DFT results

Li3AlGa2O6 (Cm) by HSE12 -> calculated E_gap 3.3 eV
Ti3W5 (C2/m), neutral carbon interstitial, 24-atom cell, Ti-rich growth conditions by r²SCAN+SOC (remark: doubtful: it includes the strain energy of another functional's geometry) -> formation energy E_f -1.1 eV
(100)-oriented BaLaSi2 surface (Cmcm), 4.6 Å slab by PET-MAD-S 1.6 (machine-learned potential) -> surface energy σ 1.0 J m⁻²
Hf2ZrTiSe8 (C2/m) by rVV10 -> B0 35 GPa
V4Co5 (I4/mmm) by MEAM (force field) -> elastic tensor component C44 70.69 GPa, Poisson's ratio from the Hill-averaged bulk and shear moduli 0.354, longitudinal wave velocity of the polycrystalline aggregate 5.640 km s⁻¹, polycrystalline transverse sound velocity 2.684 km s⁻¹, Debye temperature from elastic wave velocities 396.0 K
(100)-oriented YPd2Ga surface (Pnma), 10.9 Å slab by HSE06 -> DOS within ~0.2 eV of EF 0.479 states/eV per atom
AuGaBrI3 (P1), 2D sheet, 1L by rev-vdW-DF2 (remark: doubtful) -> electron affinity (EA) 4.1 eV
CrFeIr2 (Pmm2), neutral Ir-on-Cr antisite, 32-atom cell by r²SCAN (remark: doubtful) -> mean outward displacement of first-shell atoms from the defect site 0.020 Å, max. displacement of host atoms 0.081 Å
(100)-oriented Tl2ZnF4 surface (I4/mmm), 10.3 Å slab by r²SCAN -> electron affinity (EA) 2.7 eV
ScIn2AlN4 (P2/m), Ge substituting for Al, 1 in 4 by HSE06 (remark: doubtful: it includes the strain energy of another functional's geometry) -> energy of substitution 3.8 eV
MnMoP2 (P6_3/mmc), neutral manganese on the phosphorus site, 32-atom simulation cell by HSE06 (remark: doubtful: the result may owe much to the strain of another method's geometry) -> total spin magnetic moment of the cell 19.87 Bohr magnetons
Mo2Cr (P-3m1) by r²SCAN -> cell parameter a 4.315 Å, cell length c 2.667 Å